Calculated properties

Cu7Ag [Fm-3m] | DFT (r2SCAN) | photon-energy span of the hyperbolic band: 0.00 eV | lightness in CIE L*a*b* colour space: 85.5 | minimum plasma energy over polarizations: 8.69 eV | ratio of the second-largest to the largest principal plasma energy: 1 | visible light transmission (VLT) at 200 nm film thickness: 0.00 % | localized surface plasmon resonance quality factor −ε1/ε2 at 555 nm: 1.06